La-Rh-Co compound La6RhCo2 (space group P-31m), (11-20) surface plane, 3.5 Å thick by DFT (r2SCAN) → mean distance to the nearest neighbour 2.552 Å, distance between the film's outermost nuclei 1.383 Å, shortest distance between two atoms 2.459 Å
scandium manganese phosphide (ScMn4P2) (space group P42/mnm), (100) surface plane, 13.5 Å thick by r2SCAN-L (remark: doubtful) → work function 4.75 eV
Co-Ni-Sn compound CoNi2Sn4 (space group C2/m) by DFT (r2SCAN) → volume 17.6 Å³/atom
YAu3 (space group Pmmn), Cu substituting for Au (site 1 of 2), 1 in 24 by HISS → density of states within about 0.4 eV of the Fermi level 0.293 states/eV per atom
magnesium zirconium niobium oxide (MgZrNb2O8) (space group C2), neutral point defect Mg_Nb (site 2 of 2), 24-atom cell, μi = μi(pure element) by DFT-PBEsol → formation energy 8.04 eV
potassium cadmium tin sulfide (K2CdSnS4) (space group I-42m), (001) surface plane, 6.7 Å thick by DFT (r2SCAN) → surface energy 0.76 J/m2
Sc6Te2Se (space group C2/m) by DFT (r2SCAN) → density of states within about 0.4 eV of the Fermi level 0.786 states/eV per atom
Ni4Au2Si7, (001) film, about 8 Å thick by TM → work function 5.02 eV
strontium iodide (SrI4) (space group P-1), neutral point defect I_i, 30 atoms per supercell by mBEEF → net spin moment of the cell 1 μB, largest spin moment on one atom 0.317 μB
Ir-Co compound Ir4Co (space group I4/m) by BEEF-vdW → net magnetic moment 0.37 μB/atom
nickel bismuth fluoride (NiBi2F8) (space group C2/m), isolated sheet, 2-layer by HISS (remark: not the ground state) → net magnetic moment 0.18 μB/atom
Cu2SnS2Se (space group Cmc21), (110) surface plane, 11.6 Å thick by hybrid DFT (HSE06) → electron affinity 4.78 eV
Rb4NaAgLi2Te4 (space group I-42m) by DFT (r2SCAN) → bulk modulus 20 GPa
ordered Cd0.25Hg0.75Se0.5Te0.5 (space group R3m) by hybrid DFT (HSE06) → theoretical gap between filled and empty levels 0.000 eV
ZnAlNO (space group Pca21), (100) surface plane, 11.0 Å thick by DFT (r2SCAN) → surface energy 1.73 J/m2
Sr2PbSnO6 (space group P21/c), (010) surface, 11.8 Å film by HISS (remark: doubtful: it includes the strain energy of another functional's geometry) → surface energy 1.20 J/m2
Fe-Pt-Ni compound Fe2PtNi (space group I4/mmm), point defect Zn_Fe, 1-in-16 replacement by N12 (remark: doubtful: it includes the strain energy of another functional's geometry) → substitution energy -0.38 eV
Zr2AuAl2 (space group P4/mbm), (100) surface, 9.8 Å film by DFT-PBEsol → surface energy 1.98 J/m2
copper antimonide (Cu2Sb3) (space group R-3c) by DFT (LDA) (remark: doubtful: it includes the strain energy of another functional's geometry) → formation energy 0.16 eV/atom
Cu4Ag2PdIn3Sn2 (space group Pm) by DFT-PBEsol (remark: doubtful: a label or description may not fit the structure that was computed) → energy of mixing from Cu4Ag3In3Sn2 and Cu4Pd3In3Sn2 in the R3m structure -1.321 meV/atom
Be2Zn3Se5 (space group R3m), (11-20) surface, 3.8 Å film by sX-LDA → electron affinity 3.20 eV
In2TeS, neutral Te vacancy in a sheet, 36-atom cell by DFT (LDA) (remark: doubtful) → ionization energy 5.96 eV
beryllium cadmium mercury selenide (BeCdHg6Se8) (space group P-42m), neutral point defect Hg_i, 32-atom cell, μi = μi(pure element) by PET-OMat-S (machine-learned potential) → formation energy 1.54 eV
Fe-Co-Al compound Fe4CoAl, (110)-oriented slab, t ≈ 8 Å, outermost Al atoms replaced with Sn by hybrid DFT (HSE06) → net magnetic moment 2.17 μB/atom